With DFT (r2SCAN), we obtain for Eu6ClF13 (P21/m, No. 11) an energy of formation of -4.1 eV per atom.